With LAK on r2SCAN geometries, we obtain for an O atom (bonded to 3 In and 1 Zn; 3.69 Å from the defect) at interstitial H (charge -1; as a hydroxyl; nearest metals In at 2.6 Å, In at 2.7 Å, In at 2.9 Å, Ga at 3.1 Å and In at 3.3 Å) in amorphous InGaZnO$_4$ with a low mass density of 5.53 g cm⁻³ (remark: such values missed their lab check; a learned potential made the glass; metals trap two of the electrons, and in HSE06 such forms are almost never as stable as charge +1) an oxygen-17 quadrupolar coupling C_Q of 1.91 MHz.